First-principles data

## zinc-blende CdS (F-43m)
BLYP results
bulk modulus: 47 GPa
expt.: CdS (hexagonal, P63mc): bulk modulus 59 GPa (293 K, polycrystal average from single-crystal data)

## Ca$_3$BPO$_3$ (P6$_3$/mmc, No. 194)
GGA-PBEsol results
bulk modulus: 70 GPa